compound	functional	remark	result
reaction CH2* + O* → CH* + OH* on the Ru(0001) surface	harmonic transition-state theory on RPBE//rev-vdW-DF2	-	log10 k_fwd (s⁻¹ per site, unit coverages) at 200 °C 0.5; log10 k_fwd (s⁻¹ per site, unit coverages) at 300 °C 2.7; log10 k_fwd (s⁻¹ per site, unit coverages) at 400 °C 4.3; log₁₀(k_−1/s⁻¹), reverse step, per site with θ = 1 for each reacting adsorbate, T = 300 °C 3.8
surface reaction CHCHC_ads → CHC_ads + CH_ads over Mo(321)	harmonic transition-state theory on rev-vdW-DF2	this method missed its lab check on barriers	base-10 logarithm of the forward reaction rate constant in s⁻¹ at 200 °C 4.5; base-10 logarithm of the forward reaction rate constant in s⁻¹ at 300 °C 6.1; base-10 logarithm of the forward reaction rate constant in s⁻¹ at 400 °C 7.2; log₁₀(k_−1/s⁻¹), reverse step, per site with θ = 1 for each reacting adsorbate, T = 300 °C 1.7